Simulation summary

compound  symmetry  case  method  remark  result
Au2AsPO8  No. 5  +3.6% uniaxial strain along [010]  r²SCAN  -  εs 5.8
WSCl4  P-1  -  r²SCAN+D3(BJ)  without LO-TO splitting  maximum zone-center phonon frequency (no LO-TO splitting) 572 cm^-1
KNaLi2Se2  No. 99  -  r²SCAN+D3(BJ)  -  absorption edge at α = 10 μm⁻¹ 4.131 eV; reflectance (589 nm) 13.29 %; index of refraction n for 589 nm light 2.147; extinction coefficient at 589 nm 0.000; index of refraction n for 193 nm light 2.248; extinction coefficient at 193 nm 1.217
Ti4RuAlC2  No. 187  on the lattice of Zr4RuAlC2  r²SCAN+SOC  -  DOS within ~0.2 eV of EF 0.687 states/eV per atom
MgLaCuGa  No. 216  -  PET-MAD-S 1.6 (machine-learned potential)  -  lowest zone-centre optic mode frequency (negative when imaginary) 72.97 cm^-1
Ti6Al2C  No. 225  -  MACE-MPA-0 (machine-learned potential)  -  ΔEf -0.46 eV atom⁻¹
CaMgPCl  No. 166  -  vdW-DF3-opt1  -  hole conductivity effective mass (directional harmonic mean) 0.625 m_0
NaAlAsH  No. 186  at 6 GPa  PBE0  -  theoretical E_gap 3.39 eV
AgIn4AlSe8  No. 111  -  PBEsol  -  compression modulus 30 GPa
D019 Fe3Ga  -  -1.6% biaxial strain in the (10-10) plane  r²SCAN  -  total magnetic moment per atom 1.88 μB/atom
MgCd5Se4Te2  P3m1  -  mTASK  -  theoretical E_gap 1.72 eV
MgZrNi2  No. 225  -  r²SCAN+rVV10  -  DOS within ~0.2 eV of EF 0.684 states/eV per atom; mean magnitude of the group velocity on the Fermi surface 4.864 10⁵ m/s
wurtzite-kesterite Ag2ZnSiS4  -  -  HSE06  -  atomic volume 21.2 Å³/atom
AuSeH  No. 2  -  rVV10  doubtful: it relaxed to a cell whose proportions differ from the given one's by over 8%  DOS within ~0.2 eV of EF 0.071 states/eV per atom; G_VRH 8.67 GPa; VRH-averaged elastic modulus E 22.97 GPa; polycrystalline Poisson's ratio ν (Hill average) 0.325
ScHfZr2N  P4/mmm  -  LDA  -  theoretical E_gap 0.00 eV
Au2ZnCl4  No. 121  -  SCAN+rVV10  -  atomic volume 24.8 Å³/atom
CuPtAl2  No. 65  on the lattice of IrPtAl2  N12  -  DOS within ~0.2 eV of EF 0.256 states/eV per atom; mean magnitude of the group velocity on the Fermi surface 8.508 10⁵ m/s
Ca2Ti2SnSiO10  C2  +1.5% biaxial strain in the (010) plane  r²SCAN  -  theoretical direct gap Eg,dir 3.196 eV
Li2SiSe2S  No. 9  -  HSE06  -  atomic volume 21.7 Å³/atom
HgGa2SeTe3  No. 1  -  r²SCAN  -  lowest zone-centre optic mode frequency (negative when imaginary) 39.71 cm^-1
Y3Ag2Ga  No. 123  -  HSE12s  -  c33 105.4 GPa; c44 42.82 GPa; polycrystalline Poisson's ratio ν (Hill average) 0.273; polycrystalline longitudinal sound velocity 4.207 km s⁻¹; aggregate shear-wave velocity VS 2.351 km s⁻¹; Debye temperature from elastic constants 270.4 K
Ba2Sr4ZrO8  No. 139  -  SevenNet-0 (machine-learned potential)  -  aggregate shear-wave velocity VS 2.936 km s⁻¹; Debye temperature from elastic constants 364.3 K
SrPd7  No. 225  -  LDA  -  DOS within ~0.2 eV of EF 1.354 states/eV per atom
InGa3P2As2  Amm2  -  HSE06  -  ΔEf -0.42 eV atom⁻¹